First-principles data

Calculations on YMgPd2 in #123 with DFT-r2SCAN yield an orbital-resolved DOS at EF for Y 4d (eV⁻¹ per Y atom) of 0.48 and an orbital-resolved DOS at EF for Pd 4d (eV⁻¹ per Pd atom) of 0.14.
Calculations on Mg3Au3Ga2 in #12 with DFT-r2SCAN yield an orbital-resolved DOS at EF for Au 5d (eV⁻¹ per Au atom) of 0.062, an orbital-resolved DOS at EF for Ga 4s (eV⁻¹ per Ga atom) of 0.11 and an orbital-resolved DOS at EF for Ga 4p (eV⁻¹ per Ga atom) of 0.37.
Calculations on Ca2MgAg2 in #127 with DFT-r2SCAN yield an orbital-resolved DOS at EF for Ca 3d (eV⁻¹ per Ca atom) of 0.49 and an orbital-resolved DOS at EF for Ag 4d (eV⁻¹ per Ag atom) of 0.024.
With DFT-r2SCAN, we obtain for MgHfTi in #63 an orbital-resolved DOS at EF for Hf 5d (eV⁻¹ per Hf atom) of 0.66 and an orbital-resolved DOS at EF for Ti 3d (eV⁻¹ per Ti atom) of 0.99.
Calculations on CaCu5-type GdFe5 with DFT-r2SCAN yield an orbital-resolved DOS at EF for Gd 5d (eV⁻¹ per Gd atom) of 0.38, an orbital-resolved DOS at EF for Gd 4f (eV⁻¹ per Gd atom) of 0.012 and an orbital-resolved DOS at EF for Fe 3d (eV⁻¹ per Fe atom) of 0.63.
Calculations on Sr2Pt4GaSi3 in P-4m2 with DFT-r2SCAN yield an orbital-resolved DOS at EF for Sr 4d (eV⁻¹ per Sr atom) of 0.51, an orbital-resolved DOS at EF for Pt 5d (eV⁻¹ per Pt atom) of 0.33, an orbital-resolved DOS at EF for Ga 4s (eV⁻¹ per Ga atom) of 0.043, an orbital-resolved DOS at EF for Ga 4p (eV⁻¹ per Ga atom) of 0.49 and an orbital-resolved DOS at EF for Si 3p (eV⁻¹ per Si atom) of 0.49.
Calculations on La6CuZn5 in #71 with DFT-r2SCAN yield an orbital-resolved DOS at EF for La 5d (eV⁻¹ per La atom) of 1.39, an orbital-resolved DOS at EF for La 4f (eV⁻¹ per La atom) of 0.12, an orbital-resolved DOS at EF for Cu 3d (eV⁻¹ per Cu atom) of 0.19 and an orbital-resolved DOS at EF for Zn 3d (eV⁻¹ per Zn atom) of 0.020.
With DFT-r2SCAN, we obtain for LaRhAs in #194 an orbital-resolved DOS at EF for La 5d (eV⁻¹ per La atom) of 0.47, an orbital-resolved DOS at EF for La 4f (eV⁻¹ per La atom) of 0.098, an orbital-resolved DOS at EF for Rh 4d (eV⁻¹ per Rh atom) of 0.99, an orbital-resolved DOS at EF for As 4s (eV⁻¹ per As atom) of 0.020 and an orbital-resolved DOS at EF for As 4p (eV⁻¹ per As atom) of 0.67.
Calculations on BaPtAs in #187 with r²SCAN+rVV10 yield an orbital-resolved DOS at EF for Ba 5d (eV⁻¹ per Ba atom) of 0.29, an orbital-resolved DOS at EF for Pt 5d (eV⁻¹ per Pt atom) of 0.55, an orbital-resolved DOS at EF for As 4s (eV⁻¹ per As atom) of 0.030 and an orbital-resolved DOS at EF for As 4p (eV⁻¹ per As atom) of 0.69.
Calculations on LaYBiAs in #160 with r²SCAN+rVV10 yield an orbital-resolved DOS at EF for As 4p (eV⁻¹ per As atom) of 0.054.
With DFT-r2SCAN, we obtain for MoCoZn in #107 an orbital-resolved DOS at EF for Mo 4d (eV⁻¹ per Mo atom) of 0.59, an orbital-resolved DOS at EF for Co 3d (eV⁻¹ per Co atom) of 0.39 and an orbital-resolved DOS at EF for Zn 3d (eV⁻¹ per Zn atom) of 0.018.
Calculations on Y2Ni3PtGa2 in P3m1 with DFT-r2SCAN yield an orbital-resolved DOS at EF for Y 4d (eV⁻¹ per Y atom) of 0.51, an orbital-resolved DOS at EF for Ni 3d (eV⁻¹ per Ni atom) of 0.40, an orbital-resolved DOS at EF for Pt 5d (eV⁻¹ per Pt atom) of 0.18, an orbital-resolved DOS at EF for Ga 4s (eV⁻¹ per Ga atom) of 0.033 and an orbital-resolved DOS at EF for Ga 4p (eV⁻¹ per Ga atom) of 0.56.
With DFT-r2SCAN, we obtain for Pd13Tl9 in #164 an orbital-resolved DOS at EF for Pd 4d (eV⁻¹ per Pd atom) of 0.19, an orbital-resolved DOS at EF for Tl 6s (eV⁻¹ per Tl atom) of 0.065 and an orbital-resolved DOS at EF for Tl 6p (eV⁻¹ per Tl atom) of 0.33.
With DFT-r2SCAN, we obtain for Ag4SbSe in #123 an orbital-resolved DOS at EF for Ag 4d (eV⁻¹ per Ag atom) of 0.042, an orbital-resolved DOS at EF for Sb 5s (eV⁻¹ per Sb atom) of 0.038, an orbital-resolved DOS at EF for Sb 5p (eV⁻¹ per Sb atom) of 0.56 and an orbital-resolved DOS at EF for Se 4p (eV⁻¹ per Se atom) of 0.095.
With DFT-r2SCAN, we obtain for BaAg3Zn in P63/mmc an orbital-resolved DOS at EF for Ba 5d (eV⁻¹ per Ba atom) of 0.65, an orbital-resolved DOS at EF for Ag 4d (eV⁻¹ per Ag atom) of 0.031 and an orbital-resolved DOS at EF for Zn 3d (eV⁻¹ per Zn atom) of 0.008.
With DFT-r2SCAN, we obtain for BiInTaO6 in #102 an orbital-resolved DOS at EF for Bi 6s (eV⁻¹ per Bi atom) of 0.40, an orbital-resolved DOS at EF for Bi 6p (eV⁻¹ per Bi atom) of 0.026, an orbital-resolved DOS at EF for In 5s (eV⁻¹ per In atom) of 0.010, an orbital-resolved DOS at EF for In 5p (eV⁻¹ per In atom) of 0.015, an orbital-resolved DOS at EF for Ta 5d (eV⁻¹ per Ta atom) of 0.16 and an orbital-resolved DOS at EF for O 2p (eV⁻¹ per O atom) of 0.17.
With DFT-r2SCAN, we obtain for GaZr3N2 in P63/mmc an orbital-resolved DOS at EF for Ga 4s (eV⁻¹ per Ga atom) of 0.010, an orbital-resolved DOS at EF for Ga 4p (eV⁻¹ per Ga atom) of 0.12, an orbital-resolved DOS at EF for Zr 4d (eV⁻¹ per Zr atom) of 0.77 and an orbital-resolved DOS at EF for N 2p (eV⁻¹ per N atom) of 0.10.
Calculations on CrPd15Sb4 in #123 with DFT-r2SCAN yield an orbital-resolved DOS at EF for Cr 3d (eV⁻¹ per Cr atom) of 0.81, an orbital-resolved DOS at EF for Pd 4d (eV⁻¹ per Pd atom) of 0.29, an orbital-resolved DOS at EF for Sb 5s (eV⁻¹ per Sb atom) of 0.038 and an orbital-resolved DOS at EF for Sb 5p (eV⁻¹ per Sb atom) of 0.49.
Calculations on MnCo3Zn2 in #65 with DFT-r2SCAN yield an orbital-resolved DOS at EF for Mn 3d (eV⁻¹ per Mn atom) of 0.38, an orbital-resolved DOS at EF for Co 3d (eV⁻¹ per Co atom) of 0.95 and an orbital-resolved DOS at EF for Zn 3d (eV⁻¹ per Zn atom) of 0.023.
Calculations on La2Pd21Si6 in #225 with DFT-r2SCAN yield an orbital-resolved DOS at EF for La 5d (eV⁻¹ per La atom) of 0.36, an orbital-resolved DOS at EF for La 4f (eV⁻¹ per La atom) of 0.067, an orbital-resolved DOS at EF for Pd 4d (eV⁻¹ per Pd atom) of 0.28 and an orbital-resolved DOS at EF for Si 3p (eV⁻¹ per Si atom) of 0.56.
Calculations on Y6Ru2Bi in #71 with DFT-r2SCAN yield an orbital-resolved DOS at EF for Y 4d (eV⁻¹ per Y atom) of 0.72, an orbital-resolved DOS at EF for Ru 4d (eV⁻¹ per Ru atom) of 0.36, an orbital-resolved DOS at EF for Bi 6s (eV⁻¹ per Bi atom) of 0.012 and an orbital-resolved DOS at EF for Bi 6p (eV⁻¹ per Bi atom) of 0.087.
Calculations on Ag8Zn2Sn in #10 with DFT-r2SCAN yield an orbital-resolved DOS at EF for Ag 4d (eV⁻¹ per Ag atom) of 0.041, an orbital-resolved DOS at EF for Zn 3d (eV⁻¹ per Zn atom) of 0.004, an orbital-resolved DOS at EF for Sn 5s (eV⁻¹ per Sn atom) of 0.063 and an orbital-resolved DOS at EF for Sn 5p (eV⁻¹ per Sn atom) of 0.66.
Calculations on Sc8CoAg2 in Cm with DFT-r2SCAN yield an orbital-resolved DOS at EF for Sc 3d (eV⁻¹ per Sc atom) of 0.73, an orbital-resolved DOS at EF for Co 3d (eV⁻¹ per Co atom) of 0.31 and an orbital-resolved DOS at EF for Ag 4d (eV⁻¹ per Ag atom) of 0.055.
Calculations on ZrIrAs in #44 with DFT-r2SCAN yield an orbital-resolved DOS at EF for Zr 4d (eV⁻¹ per Zr atom) of 0.52, an orbital-resolved DOS at EF for Ir 5d (eV⁻¹ per Ir atom) of 0.24, an orbital-resolved DOS at EF for As 4s (eV⁻¹ per As atom) of 0.019 and an orbital-resolved DOS at EF for As 4p (eV⁻¹ per As atom) of 0.12.